| compound | symmetry | case | method | result | expt. |
|---|---|---|---|---|---|
| KLaGeS4 | P21, #4 | - | DFT (r2SCAN) | theoretical density 3.31 g/cm³; decomposition energy ΔE_d (compound minus competing phases) -35 meV atom⁻¹; cohesive energy 4.43 eV per atom | - |
| CdP2 | Pna21, #33 | - | DFT (r2SCAN) | theoretical density 4.14 g/cm³; decomposition energy ΔE_d (compound minus competing phases) -45 meV atom⁻¹; cohesive energy 2.82 eV per atom | density 4.19 g/cm³ (α, single crystal, directly measured density) |
| HfNbGe | I4/mmm, #139 | - | DFT-PBEsol | theoretical density 10.69 g/cm³; decomposition energy ΔE_d (compound minus competing phases) 6 meV atom⁻¹; N(E_F) 0.47 per eV per atom | - |
| sulvanite Cu3NbTe4 | - | - | r2SCAN+rVV10 | theoretical density 6.40 g/cm³; decomposition energy ΔE_d (compound minus competing phases) -77 meV atom⁻¹; cohesive energy 3.98 eV per atom | - |
| PaMnSi2 | Cmcm, #63 | - | DFT (r2SCAN) | theoretical density 8.35 g/cm³; decomposition energy ΔE_d (compound minus competing phases) 10 meV atom⁻¹; cohesive energy 5.24 eV per atom; N(E_F) 0.84 per eV per atom | - |
| AgHg2InS4 | I-42m | - | r2SCAN+rVV10 | theoretical density 6.27 g/cm³; decomposition energy ΔE_d (compound minus competing phases) 23 meV atom⁻¹; cohesive energy 2.83 eV per atom | - |
| HfMoN2 | P63/mmc, #194 | - | DFT (r2SCAN) | theoretical density 11.51 g/cm³; decomposition energy ΔE_d (compound minus competing phases) 401 meV atom⁻¹; cohesive energy 6.27 eV per atom; N(E_F) 0.73 per eV per atom | - |
| Cr3C2 | Cmcm, #63 | NM calculation | r2SCAN+rVV10 | theoretical density 6.82 g/cm³; cohesive energy 5.31 eV per atom; N(E_F) 0.629 per eV per atom | Cr3C2 (orthorhombic, Pnma): density 6.7 g/cm³ (X-ray density), cohesive energy 5.67 eV per atom (atomization energy from thermochemical data at 298 K) |